Calculated properties

wurtzite GaN (P63mc), Fe on Ga's site next to S on N's site, charge +1, spin 5/2, about C3v symmetry, nucleus: Ga with 4 N at 1.94 to 1.98 Å, 4.77 Å from the atom with the most spin
functional: PBEsol on HSE06 geometries
CQ(⁶⁹Ga): 7.51 MHz
Voronoi spin population of the atom: 0.006 electrons